Simulation summary

Formula & Space group & Case & Functional & Remark & Result \\
\hline
tetragonal Hf5CuZn4 & P4/mmm & (110) facet, 9.2 Å thick film & DFT (r2SCAN) & - & work function 4.30 eV \\
monoclinic Sn3Ge3Si & Cm & In substitutional on Sn (site 5 of 6), 1 out of 18 & hybrid DFT (HSE06) & - & substitution energy 0.20 eV \\
tetragonal TiRuAgAl & I-4m2 & (100) facet, 5.6 Å thick film & DFT (r2SCAN) & - & density of states within about 0.2 eV of the Fermi level 0.717 states/eV per atom \\
orthorhombic Mn7As3P & Amm2 & - & DFT (PBEsol) & - & formation energy -0.25 eV per atom \\
monoclinic In6P2AsSb3 & Pm & - & B3LYP & - & calculated widest gap near the Fermi level 0.240 eV; calculated gap between filled and empty levels 0.240 eV \\
rhombohedral Cs4BeP2 & R-3m & (10-10) facet, 8.6 Å thick film & HISS+SOC & - & ionization energy 1.68 eV \\
tetragonal SrTiO3 & - & Y substitutional on Sr, 1 out of 8 & PET-OMat-S (machine-learned potential) & - & substitution energy -0.74 eV \\
BaAuSn & - & (100) thin film, around 10 Å in thickness, indices relative to the ordered structure's axes, outermost Sn exchanged for Pb & MS-PBEl & - & work function 3.00 eV \\
La3AuAl3 & C2/m & neutral Au-on-Al antisite (next to 2 Al), 42-atom cell & DFT (PBEsol) & - & mean outward shift of the defect site's first shell of neighbours -0.018 Å; largest shift of a host atom 0.076 Å \\
orthorhombic Nb6Mo5Ru & Immm & (001) facet, 13.5 Å thick film & r2SCAN+D3(BJ)-ATM & - & surface energy 3.14 J/m² \\
CaZnPtGe2 & I-4m2 & (100) surface, 4.2 Å film & BEEF-vdW & - & work function 3.84 eV \\
monoclinic Mn3TeO8 & C2/m & N substitutional on O (site 1 of 3), dopant: N, 4.17% & DFT (r2SCAN) & not the ground state & density of states within about 0.4 eV of the Fermi level 0.143 states/eV per atom; spin polarisation near the Fermi level 95.70 %; net spin moment of the cell 32 μB; largest spin moment on one atom 3.357 μB \\
orthorhombic Ba2YCu4O8 & Cmmm & - & r2SCAN+rVV10 & - & density of states within about 0.4 eV of the Fermi level 0.213 states/eV per atom \\
tetragonal CoNi2Zn & I4/mmm & (100) facet, 5.3 Å thick film & DFT (PBEsol) & - & work function 4.84 eV \\
trigonal Ti3TaIn2C2 & P3m1 & (11-20) facet, 6.2 Å thick film & vdW-DF3-opt1 & doubtful: it includes the strain energy of another functional's geometry & surface energy 2.49 J/m² \\
BiTeCl & P63mc & sheet, 3 layers & DFT (LDA) & - & hole mass (harmonic mean over directions) 1.328 m_e \\
SnSi2Ge3 & P-4m2 & neutral Si vacancy (site 1 of 2), 24-atom cell & hybrid DFT (HSE06) & - & calculated gap between filled and empty levels 0.000 eV \\
Co & - & (0001) film, about 15 Å thick, with Cu for the outermost Co & DFT (PBEsol) & - & work function 4.92 eV \\
tetragonal Sr2Au3Zn4Sn & P-4m2 & Ba substitutional on Sr, dopant: Ba, 12.5% & r2SCAN+D3(BJ)-ATM & - & density of states within about 0.4 eV of the Fermi level 0.421 states/eV per atom \\
tetragonal RuCo3CuAl3 & P4mm & neutral vacant Al site (next to 5 Al, 5 Co and 4 Ru), vs. pure elements, 32 atoms/cell & SOGGA & doubtful: it includes the strain energy of another functional's geometry & formation energy 4.06 eV \\
trigonal Hg3Mg6SeS5Te3 & P31m & - & DFT (PBEsol) & - & formation energy -0.86 eV per atom \\
monoclinic Ta2Se3 & P21/m & (110) facet, 8.9 Å thick film & r2SCAN+SOC & - & electron affinity 3.47 eV \\
orthorhombic ZrFeOs2B2 & Cmmm & - & MS-B86bl & doubtful: the cell and its end members may not have kept one structure & energy of mixing from ZrFe3B2 and ZrOs3B2 in the P6/mmm structure -39.60 meV/atom \\
monoclinic InGa3Al8As12 & Cm & - & PBEsol+D3(BJ) & doubtful: it includes the strain energy of another functional's geometry & energy of mixing from InAl2As3 and GaAl2As3 in the Imm2 structure 1.795 meV/atom \\
tetragonal In3Ga2Sb5 & I-4m2 & (100) facet, 4.5 Å thick film & DFT (LDA) & - & ionization energy 4.91 eV \\
tetragonal YHfGe & P4/nmm & Ti substitutional on Hf, 1 out of 8 & SevenNet-0 (machine-learned potential) & - & substitution energy -0.10 eV \\
RuCu3Al8 & Pm-3m & Zn substituting for Cu, 1 in 6 & DFT (PBEsol) & - & substitution energy 0.45 eV \\
tetragonal Au2Cu & I4/mmm & - & DFT (r2SCAN) & - & formation energy -0.05 eV per atom \\
tetragonal CuGaAl & P4/nmm & (100) facet, 22.4 Å thick film & DFT (PBEsol) & - & density of states within about 0.2 eV of the Fermi level 0.348 states/eV per atom \\
rhombohedral Hg2Zn3Se4Te & R3m & - & OFR2 & - & calculated gap between filled and empty levels 0.000 eV \\
Sc2BiSbO8 & Cmmm & (010) surface, 3.5 Å film & HISS & - & calculated band gap 3.15 eV \\
cubic CdNi3O4 & Pm-3n & - & OFR2 & - & volume 9.9 Å³ per atom \\